Computed values

[HSE06-D3(BJ)//r²SCAN+rVV10] amorphous SiO₂ with 4.1 OH per 100 Å² of surface, MoCl5 adsorbed on a full inhibitor layer of trimethoxy(propyl)silane (bound by Si(nPr)(OMe)3 + H* → SiC5H13O2* + CH4O; 2.8 per nm²), 1.45 nm² surface unit cell (remark: not checked against measurements; one patch of a glass that a learned potential made; the slab has a lower form): E_ads of the molecule (negative = bound) = -0.62 eV
[HSE06 on r²SCAN geometries] low-density a-InGaZnO₄ (ρ = 4.75 g/cm³), In atom (neighbours O at 2.10, 2.12, 2.13, 2.14 and 2.30 Å; H at 2.18 Å; nearest metal Zn at 2.85 Å; 2.18 Å from the defect) at an O vacancy holding two H (charge +1; as H2; the missing O was bonded to 2 In, 1 Ga and 1 Zn; nearest metals Zn at 2.2 Å, Ga at 2.3 Å, In at 2.6 Å, In at 2.6 Å and Ga at 3.2 Å) (remark: a learned potential made the glass; this form is never the stable one in HSE06): site-projected s spin magnetisation (PAW sphere) = 0.016 electrons, p component of the local spin magnetization in the PAW sphere = 0.015 electrons, n_d↑ − n_d↓ in the atom's PAW sphere = 0.010 electrons